Simulation summary

tetragonal germania, interstitial Pd / r²SCAN / distance between Pd and its nearest neighbor O in the +4 charge state 1.90 angstrom / distance between Pd and its nearest neighbor O in the +3 charge state 1.90 angstrom / distance between Pd and its nearest neighbor O in the +2 charge state 1.91 angstrom / distance between Pd and its nearest neighbor O in the +1 charge state 1.96 angstrom / distance between Pd and its nearest neighbor O in the 0 charge state 2.01 angstrom
HfSiO4 (I41/amd), Pd on Si's site / DD-RSH-CAM / distance between Pd and its nearest neighbor O in the -1 charge state 1.86 angstrom / Pd displacement from the ideal lattice site, charge state -1 0.46 angstrom / distance between Pd and its nearest neighbor O in the -2 charge state 1.87 angstrom / Pd displacement from the ideal lattice site, charge state -2 0.69 angstrom / distance between Pd and its nearest neighbor O in the -3 charge state 1.95 angstrom / Pd displacement from the ideal lattice site, charge state -3 0.82 angstrom